Within r²SCAN, H_O in a-InGaO (In:Ga = 2:1) (site-averaged) (remark: a learned potential made the glass; not checked against measurements; leaves out levels buried in the valence band, so may be too shallow; some of its traps are shallow in r2SCAN, and may ionise in a larger cell) is found to have a filled KS defect level referenced to the conduction-band minimum, charge -1 of -0.18 eV.

Within HSE06 (relaxed in HSE06), H_O in a-InNbO (In:Nb = 5:1) (site-averaged) (remark: a learned potential made the glass; not checked against measurements; leaves out levels buried in the valence band, so may be too shallow; some of its traps are shallow in r2SCAN, and may ionise in a larger cell) is found to have a filled KS defect level referenced to the conduction-band minimum, charge -1 of -1.02 eV.

an O vacancy holding one H in amorphous In2O3 (in cells of 150 atoms) (mean over sites) was studied in HSE (remark: a learned potential made the glass; not checked against measurements; leaves out levels buried in the valence band, so may be too shallow; some of its traps are shallow in r2SCAN, and may ionise in a larger cell), where its filled KS defect level referenced to the conduction-band minimum, charge -1 equals -0.39 eV.